Calculations on YScIr (space group No. 157) with DFT-PBEsol yield a density of states within about 0.4 eV of the Fermi level of 1.020 states/eV per atom.

With SOGGA11, we obtain for Ca<sub>2</sub>MgAu<sub>4</sub>Ga<sub>3</sub> (space group No. 115) a density of states within about 0.4 eV of the Fermi level of 0.460 states/eV per atom.

With DFT (LDA), we obtain for Hf2Ti2CrN4 (space group Cm) a density of states within about 0.4 eV of the Fermi level of 0.427 states/eV per atom, a spin polarisation near the Fermi level of -13.08 % and a largest spin moment on one atom of 0.688 μB.

With DFT-r2SCAN, we obtain for Pd substituting for Mo in A15 Mo3Pt (space group Pm-3n) (2.08% Pd) (remark: doubtful) a density of states within about 0.4 eV of the Fermi level of 0.959 states/eV per atom.

Calculations on substitutional mercury on the indium site in Ni<sub>2</sub>AuIn<sub>2</sub> (space group No. 127) (1/12 substitution) with DFT-r2SCAN yield a density of states within about 0.4 eV of the Fermi level of 0.517 states/eV per atom.

Calculations on RhZnSn (space group No. 216) with SOGGA yield a density of states within about 0.4 eV of the Fermi level of 0.466 states/eV per atom.

Calculations on a neutral rhodium-site vacancy in RhAl<sub>3</sub> (space group No. 136) (32-atom supercell) with MS2 yield a density of states within about 0.4 eV of the Fermi level of 0.234 states/eV per atom.

With DFT-PBEsol, we obtain for substitutional gallium on the iron site in double perovskite Ba<sub>2</sub>FeWO<sub>6</sub> (space group No. 225) (1/4 substitution) a density of states within about 0.4 eV of the Fermi level of 0.200 states/eV per atom, a spin polarisation near the Fermi level of -97.17 %, a net spin moment of the cell of 11 μB and a largest spin moment on one atom of 3.565 μB.

Calculations on a neutral platinum-site vacancy in MgPt<sub>2</sub>Ga (space group No. 194) (32-atom supercell) with DFT-HSE06 yield a density of states within about 0.4 eV of the Fermi level of 0.304 states/eV per atom.

Calculations on a neutral cadmium interstitial in CdSnS<sub>2</sub> (space group No. 123) (32-atom supercell) with rVV10 yield a density of states within about 0.4 eV of the Fermi level of 0.190 states/eV per atom.

Calculations on neutral gallium on the magnesium site (next to 4 Ga and 8 Mg) in Mg<sub>6</sub>GaSn (space group No. 123) (32-atom supercell) with r²SCAN+SOC yield a density of states within about 0.4 eV of the Fermi level of 0.348 states/eV per atom.

With DFT-PBEsol, we obtain for a neutral titanium-site vacancy (site 1 of 2) in Ti<sub>6</sub>VMoC<sub>4</sub> (space group No. 160) (24-atom supercell) a density of states within about 0.4 eV of the Fermi level of 0.658 states/eV per atom.